Task: estimate the TASK result for In2AlAs3 (Cc, monoclinic) (+2% biaxial strain in the (010) plane).
Answer: calculated band gap 1.3 eV

Q: What does HSEsol give for a two-dimensional structure of BiSbSeTe2?
A: The calculated band gap is 1.1 eV.

Task: estimate the rSCAN result for CaF2-type NiSi2 (+3% uniaxial strain along [001], other dimensions held).
Answer: calculated band gap 0.0 eV

Task: estimate the rSCAN result for FePt2Ni (P4/mmm, tetragonal).
Answer: calculated band gap 0.0 eV